iridium(IV) oxide (P4_2/mnm, No. 136), He_i center, helium pressure of 1 bar, provided no compound is formed by r2SCAN+rVV10 on rescaled r2SCAN geometries (remark: not checked against measurements) -> base-10 logarithm of the solid solubility of helium at 100 °C in atoms per matrix atom -34.2, base-10 logarithm of the solid solubility of helium at 400 °C in atoms per matrix atom -21.8, base-10 logarithm of the solid solubility of helium at 800 °C in atoms per matrix atom -16.0
Ta (P42/mnm), He trapped at a vacancy, the lowest of the inequivalent Ta sites, vacancies in equilibrium, under 1 bar of He, if no compound forms by PBEsol on rescaled r2SCAN geometries (remark: not checked against measurements) -> base-10 logarithm of the solid solubility of helium at 100 °C in atoms per matrix atom -69.8, base-10 logarithm of the solid solubility of helium at 400 °C in atoms per matrix atom -41.5, base-10 logarithm of the solid solubility of helium at 800 °C in atoms per matrix atom -28.3